First-principles data

* ordered Pd₄Sn₀.₅Ge₀.₅ (#12): rev-vdW-DF2 (remark: doubtful: it includes the strain energy of another functional's geometry) excess enthalpy over a mechanical mixture of Cmmm Pd₄Sn and Cmmm Pd₄Ge 29.61 meV per atom